Computed values

| crystal | method | framework energy relative to the quartz phase [kJ/mol per T] |
|---|---|---|
| AlPO4 with the AFI framework at 310 K and 6 bar | PBE-D3(BJ) | 9.24 |
| ATS-BPO4 (470 K, 2 bar) | PBE-D3(BJ) | 2.84 |
| ATS-SiO2 (265 K, 2 bar) | PBE-D3(BJ) | 10.2 |